Within SevenNet-l3i5 (machine-learned potential), TlPbBr₃ (Pm-3m) (in the unit cell of KPbBr₃) is found to have a shear modulus (VRH average) of 6.71 GPa, a Young's modulus E in the Hill approximation of 17.89 GPa, an elastic modulus C11 of 42.90 GPa, an elastic modulus C12 of 5.44 GPa, an elastic modulus C44 of 2.80 GPa and a Poisson's ratio (Voigt–Reuss–Hill average) of 0.334.
Within GGA-PBEsol, SnSiO₄ (I-4) (in the unit cell of GeSiO₄) is found to have a shear modulus (VRH average) of 7.01 GPa, a Young's modulus E in the Hill approximation of 19.36 GPa, an elastic modulus C11 of 46.90 GPa, an elastic modulus C12 of 6.85 GPa and an elastic modulus C13 of 26.17 GPa.
Within PET-OMat-S (machine-learned potential), rock-salt argentous fluoride (Fm-3m) is found to have a shear modulus (VRH average) of 2.69 GPa, a Young's modulus E in the Hill approximation of 7.95 GPa, an elastic modulus C11 of 68.18 GPa, an elastic modulus C12 of 51.92 GPa, an elastic modulus C44 of 0.99 GPa and a Poisson's ratio (Voigt–Reuss–Hill average) of 0.477.
CaLa₂HfO₆ (P2₁/c) was studied in MACE-MPA-0 (machine-learned potential), where its shear modulus (VRH average) equals 60.69 GPa and its Young's modulus E in the Hill approximation equals 157.8 GPa.